Simulation summary

| Crystal | Symmetry | System | Theory | Remark | Result |
|---|---|---|---|---|---|
| α-cristobalite SiO2(101) with 4.9 single silanols per nm² | - | reaction O-VO(OiPr)2* + H2O → O-V(OH)2(OiPr)2* (addition across a double bond; following O-H* + VO(OiPr)3 → O-VO(OiPr)2* + iPrOH; the grafted V is bonded to one O of the surface), 1.63 nm² cell | transition-state theory on ωB97M-V//r2SCAN+rVV10 | not checked against measurements; a higher saddle may lie on the way | log10[k(300 °C)/s⁻¹], starting from the adsorbed state 0.2; log10[k(400 °C)/s⁻¹], starting from the adsorbed state 1.9 |
| polar orthorhombic (Pca21) HfO2 with Mg on 3.12% of the cation sites and Nb on 6.25% of the cation sites | - | stress-free, one quasi-random Hf29Nb2MgO64 cell | DFT-HSE06 | not checked against measurements | calculated band gap Eg (counting any defect levels) 4.73 eV |
| nickel disilicide | Fm-3m | random substitution of silicon by aluminum, 5.8 per 100 lattice sites, or 9% of the Si sites | r2SCAN on PBEsol geometries | - | Fermi-level DOS per atom 0.24 states/(eV atom) |
| zinc-blende Ge0.5Si0.5 | - | S at the Ge position, ordered model, neutral, 1e20 defects/cm³ | PBEsol (partly with r2SCAN force constants) + T-matrix and Boltzmann transport | the same calculation in r2SCAN missed its lab check; rough, as its electronic state depends on the k-points; the real, disordered material conducts heat much less well; the force constants are rough | average phonon-defect relaxation rate 1/τ at 0.5 THz, mass mismatch only 0.0037 ns⁻¹; average phonon-defect relaxation rate 1/τ at 1 THz, mass mismatch only 0.061 ns⁻¹; average phonon-defect relaxation rate 1/τ at 1.5 THz, mass mismatch only 0.33 ns⁻¹; average phonon-defect relaxation rate 1/τ at 2 THz, mass mismatch only 1.4 ns⁻¹; average phonon-defect relaxation rate 1/τ at 3 THz, mass mismatch only 18 ns⁻¹; average phonon-defect relaxation rate 1/τ at 4 THz, mass mismatch only 42 ns⁻¹ |
| bare (110)-oriented molybdenum surface | - | Si atom (bonded to 2 F, and to 3 Mo of the surface) of intact adsorbed SiF2, coverage 0.89 per nm² | r2SCAN ΔSCF on r2SCAN+rVV10 geometries | not checked against measurements | XPS chemical shift of Si 2p3/2 vs. Si bonded to 2 F in SiF2(g) (adsorbate-free surface work function added) -5.12 eV; initial-state Si 2p3/2 binding energy shift (vs. Si bound to 2 F in gaseous SiF2, work function of the adsorbate-free surface added) -0.43 eV; final-state (FS) term of the Si 2p3/2 CLS (ref. Si bound to 2 F in SiF2 gas, adsorbate-free surface WF added) -4.69 eV |
| bare Ru(0001) | - | C atom (in C5H4; bonded to H and 2 C, and to Ru of the surface; C-C 1.41 to 1.47 Å, C-surface Ru 2.46 Å; one of 2 alike) of the adsorbed product of the step C5H5* → C5H4* + H* (earlier: Cp is adsorbed alone), coverage 0.99 per nm² | RPBE ΔSCF on r2SCAN+rVV10 geometries | not checked against measurements; the product may have lower forms | core-level C 1s binding-energy shift (relative to C bonded to H and 2 C in gaseous CpH, C-C 1.35 to 1.46 Å, after adding the adsorbate-free surface's work function) -1.31 eV |
| amorphous mixed oxide of indium, gallium and zinc in the atomic proportions 3:1:2 | - | Ga atom (bonded to 4 O; 3.76 Å from the defect) at an O vacancy holding one H (charge -1; as H on metal; the missing O was bonded to 1 In and 3 Zn; nearest metals Zn at 1.7 Å, Zn at 1.9 Å, In at 2.0 Å, Zn at 2.1 Å and Zn at 3.3 Å) | HSE06 on r2SCAN geometries | such values missed their lab check; a learned potential made the glass; it may ionize in a larger cell; metals trap two of the electrons, and in HSE06 such forms are almost never as stable as charge +1 | ⁷¹Ga quadrupolar coupling constant C_Q -7.5 MHz |
| the third transition state in the aqueous cleavage of the Si-O bond of Si(OH)2F-OSiH3 (a cluster model of SiO2) by H3PO4 | - | 1 further explicit water, etchant at 1 mol/L, associative path; at this point: Si-O breaks | B3LYP-D4/C-PCM | - | distance between the central Si and the leaving O 2.258 Å; imaginary frequency magnitude 122 cm-1 |
| GaSb (F-43m) with Be on 1.56% of the Ga sites (2.7×10²⁰ cm⁻³) | - | periodic array of neutral dopants, at the undoped r2SCAN+rVV10 lattice, no spin-orbit coupling | DFT-r2SCAN | not checked against measurements | conduction valley offset ΔEL from the band edge (undoped host) 0.194 eV; L-valley energy shift with respect to the CB edge due to doping -0.015 eV; CBM-referenced energy of the pristine host's conduction valley at 0.81 of the Γ→X path 0.558 eV; Δ(E_valley − Ec), doped minus undoped, for the CB valley at 0.81 of Γ→X -0.020 eV |
| the aqueous cleavage of the Si-O bond of Si(OSiH3)(OH)2-OSiH3 (a cluster model of SiO2) by OH⁻ | - | 1 further explicit water, etchant at 1 mol/L, associative path | ωB97M-V/C-PCM//B3LYP-D4 | this method missed its lab check; with so few waters the separated reactants lie too high, so the etchant seems too reactive | complexation free energy at 25 °C (reactant complex minus separated reactants) -44.4 kJ mol⁻¹; activation free energy ΔG‡ from the isolated reactants to TS1 at 25 °C (H transfer with formation of the Si-O bond) 2.1 kJ mol⁻¹; relative Gibbs energy of the intermediate adduct (25 °C, separated reactants taken as zero) -44.4 kJ mol⁻¹; relative free energy of TS2 at 25 °C (Si-O cleavage, separated reactants taken as zero) -19.1 kJ mol⁻¹; Gibbs free energy of the product complex relative to the separated reactants at 25 °C -46.8 kJ mol⁻¹ |
| substitutionally doped 2H-WSe2 (P63/mmc, V on W, site fraction 12.5%, N_V = 2.0×10²¹ cm⁻³) | - | bulk layered crystal, periodic array of neutral dopants, at the undoped r2SCAN+rVV10 lattice | r2SCAN+rVV10 | not checked against measurements; rough, as the carriers share unlike valleys | mean lattice strain Δa/a on cell relaxation -0.194 %; (c − c₀)/c₀ expected on cell optimisation -1.024 %; in-plane lattice strain (⊥ c) on relaxing the cell 0.221 %; (Δa/a)/N_dopant -0.96 Å³; calculated lattice-strain contribution to the doping-induced band gap change -0.051 eV |
| zirconium diboride | P6/mmm | Pt at the B position, rich limits set by the pure elements or spontaneous vacancies, ignoring other compounds | optB86b-vdW on r2SCAN geometries | not checked against measurements; may not be converged with the cell's size | dissolution energy of Pt from bulk Pt (Zr-rich) 2.13 eV; dissolution energy of Pt from bulk Pt (B-rich) 3.71 eV |
| B substituting for Si at the Σ5 (210)[001] symmetric tilt grain boundary in diamond-cubic Si | - | substituting on the most open Si site, charge -1, one solute atom per 0.99 nm² | DFT-r2SCAN | not checked against measurements; no finite-size charge correction | dopant or impurity segregation energy, bulk Si substitutional site as zero (negative if trapped) 0.16 eV |
| gas-phase dissociative ionization e⁻ + GaMe2(OAc) → GaMe2⁺ + OAc + 2 e⁻ | - | - | CCSD(T)//ωB97X-D3(BJ) | not checked against measurements | thermochemical reaction threshold ΔE(0 K) 11.13 eV |
| ordered AlSb0.125As0.875 | F-43m | Mo at the Al position, an ordered alloy, on the 16e site with 3 As + 1 Sb neighbours at a mean 2.49 Å | r2SCAN with HSE06 band edges | such peaks were too low in GaN | PL band maximum ħω_max for radiative capture of a VBM hole in charge state 0 0.91 eV |
| Os–Tl pair (neutral atoms, isolated) | - | lowest electronic state found, relative to the separate atoms | scalar-relativistic CCSD(T) | not checked against measurements; lacks spin-orbit coupling, which matters here | interatomic potential at 1.2 Å 147.4 eV; interatomic potential at 1.3 Å 96.78 eV; interatomic potential at 1.4 Å 63.73 eV; interatomic potential at 1.5 Å 41.97 eV; interatomic potential at 2 Å 3.256 eV; interatomic potential at 2.4 Å -1.476 eV |
| amorphous mixed oxide of indium, gallium and zinc in the atomic proportions 10:1:1 | - | In atom (bonded to 6 O; to 5 O without the defect; 2.03 Å from the defect) at an O vacancy (charge +2; the missing O was bonded to 4 In; nearest metals In at 2.0 Å, In at 2.2 Å, In at 2.3 Å, In at 2.3 Å and Ga at 3.4 Å) | LAK on r2SCAN geometries | such values missed their lab check, which had only other elements; a learned potential made the glass | ¹¹⁵In NMR quadrupolar coupling parameter C_Q -116 MHz |
| bare cubic TaN(100), distorted | - | surface Ta atom (bonded to 5 N, and to Ga of the adsorbate; 0.7 Å below the adsorbate-free surface's top heavy atom) beside reacted GaCl3 (split into Cl2Ga (on Ta) and Cl (on Ta)), coverage 0.65 per nm² | PBEsol ΔSCF on r2SCAN+rVV10 geometries | its lab check passed, but had no case like this; the thin slab distorts; the surface is metastable, as it has a lower form; the slab is probably too thin, so it may be 0.4 eV off; its calibration, in a metal, may not carry over; other products may be lower | Ta 4f7/2 core-level binding energy relative to EF (calibrated against one experimental peak) 23.52 eV |
| surface-chlorinated monoclinic HfO2(-111), Cl coverage 2.3 terminal + 6.9 bridging per nm² | - | one impact of a neutral 25 eV Ar atom, incident along the normal, aimed at a point 0.1 Å from the middle of the widest gap between the top atoms, on a line that passes 0.14 Å from O 0.6 Å below the top and 1.89 Å from Hf 0.1 Å below the top, slab at 0 K, depths below the host's highest atom, negative above it | r2SCAN molecular dynamics | the total energy wasn't well conserved; one trajectory, not a mean | E_kin,slab(t = 1.2 fs) 0.00 eV; E_kin,slab(t = 7.1 fs) 0.00 eV; E_kin,slab(t = 13 fs) 0.00 eV; E_kin,slab(t = 19.1 fs) 0.04 eV; E_kin,slab(t = 25.4 fs) 0.29 eV; E_kin,slab(t = 32.1 fs) 1.17 eV |
| the reaction RhCp(CO)2* + O* → Rh(cyclo[CCHCHCHCH])(CO)2* + OH* on Rh(211) precovered with 7.9 O per nm² | - | 1.78 nm² cell | r2SCAN+rVV10//rev-vdW-DF2 | the same calculation in rev-vdW-DF2 missed its lab check on clean surfaces' barriers; the layer rearranges into a higher form than its reference, and a lower one may exist; an adsorbate's ring lies on the surface, and has nearly left its metal; the barrier may be too high, as the path starts above the reactants' lowest state; the slab's lower magnetic state isn't used | activation energy relative to the separately adsorbed reactants 1.75 eV |
| gas-phase ligand exchange Al(CH3)2Cl + Si(CH3)3(N(CH3)2) → Al(N(CH3)2)(CH3)2 + SiCl(CH3)3 | - | - | transition-state theory with Eckart tunneling on ωB97M-V//ωB97X-D3(BJ) | not checked against measurements | log10(k∞/k_coll) at 100 °C -12.5; log10(k∞/k_coll) at 200 °C -11.5; log10(k∞/k_coll) at 300 °C -10.8; log10(k∞/k_coll) at 400 °C -10.2 |
| shorted Hf0.5Zr0.5O2-based FeCAP (Pca21 phase, (001) orientation) with CoSi2(001) electrodes terminated by silicon | - | 8 cation planes thick, ordered alloy, fluorite-type CoSi2 strained to fit the film, abrupt single-domain model, polarization counted from cubic fluorite, with 1/2 F added for each outermost cation at its top interface, polarized away from the top interface | LDA on r2SCAN+rVV10 geometries | not checked against measurements; the electrode is strained by up to 5.1%; an electrode reconstructed; includes any change in the interface's reconstruction | energy change from the stoichiometric interface (relative to F2 at 0 K, uncorrected) -4.43 eV per F added |
| decomposition of surface-bound (CH3)2NNH2 to surface-bound CH3N(CH2)NH2 and H on Ir(111) with 2.9 coadsorbed CH2CHCH2 per nm² | - | 1.03 nm² cell | RPBE//rev-vdW-DF2 | the layer rearranges into a higher form than its reference, and a lower one may exist; any barrier to entering the layer is left out | transition-state energy referenced to the vapor-phase reactant 1.53 eV |
| La–Pb pair (neutral atoms, isolated) | - | lowest electronic state found, head-on collision, by centre-of-mass energy | scalar-relativistic PBE0 | not checked against measurements; lacks spin-orbit coupling, which matters here | minimum interatomic separation R_min in a collision at 1 eV 2.252 Å; minimum interatomic separation R_min in a collision at 3 eV 2.140 Å; minimum interatomic separation R_min in a collision at 10 eV 1.924 Å; minimum interatomic separation R_min in a collision at 30 eV 1.659 Å; minimum interatomic separation R_min in a collision at 100 eV 1.332 Å |